First-principles data

reaction Ru(C6H6)(chd)* → Ru(cyclo[CH2CHCHCHCHCH])(C6H6)* + H* on Ru(0001), chd: 1,3-cyclohexadiene / rev-vdW-DF2 (remark: this method missed its lab check) / activation barrier relative to the adsorbed reactant 1.25 eV / TS energy vs. gas-phase reactant -0.51 eV
detachment of CH₃NCH₂ from surface-bound Mo(CH₃NCH₂), with both CH₃NCH₂ and Mo staying adsorbed, on Mo(110) / r2SCAN+rVV10//rev-vdW-DF2 (remark: the same calculation in rev-vdW-DF2 missed its lab check) / activation barrier relative to the adsorbed reactant 0.50 eV